substrate-free Hf0.5Zr0.5O2 film 8 cation layers thick, cut parallel to the (110) plane of the tetragonal P42/nmc crystal, indexed on a 3.6 × 3.6 × 5.2 Å cell, Hf and Zr in alternate planes, with 2 × (O replaced by 2 F) on each face per 26 Å² cell
functional: r2SCAN+rVV10
remark: not checked against measurements; it may have no barrier to the lower form; only metastable
cation interlayer distance d_7,8, counted from the higher-vacuum-level face: 2.670 Å

a free-standing (011) film of 12 cation layers cut from polar orthorhombic (Pca21) HfO2, polar axis c, with 1 × (F⁻ added on the positive face and O replaced by F on the negative face) per 37 Å² cell
functional: r2SCAN+rVV10
remark: not checked against measurements
separation of cation layers 7 and 8 (layer 1 at the face with positive polarization charge): 1.770 Å
separation of cation layers 8 and 9 (layer 1 at the face with positive polarization charge): 1.791 Å
separation of cation layers 9 and 10 (layer 1 at the face with positive polarization charge): 1.755 Å
separation of cation layers 10 and 11 (layer 1 at the face with positive polarization charge): 1.855 Å
separation of cation layers 11 and 12 (layer 1 at the face with positive polarization charge): 1.607 Å

substrate-free ZrO2 film with a thickness of 8 cation layers, cut parallel to the (101) plane of the polar Pca21 crystal, polar axis c, 1×2 cell, with 1 × (OH⁻ added on the positive face and H⁺ added on the negative face) per 74 Å² cell
functional: r2SCAN+rVV10
remark: not checked against measurements
separation of cation layers 7 and 8 (layer 1 at the face with positive polarization charge): 1.632 Å